DFT results

Crystal  Space group  System  Functional  Hole eff. mass (directional harmonic avg.) [m0]
Cd$_{2}$HgMg$_{3}$Se$_{6}$  P3m1  at 4 GPa  TASK  0.460